First-principles data

diffusion Monte Carlo on cohesion (with LDA's fixed nodes, against r2SCAN) run on Ba3P14 (P21/c) finished: DMC correction to E_coh = -0.11 eV per atom